Calculated properties

With DFT (r2SCAN), we obtain for ThMo2Si2C (space group P4/mmm) a shear elastic modulus of 108 GPa and a modulus of elasticity in tension of 274 GPa.
Calculations on TaMoB2 (space group Amm2) with DFT (r2SCAN) yield a shear elastic modulus of 210 GPa and a modulus of elasticity in tension of 514 GPa.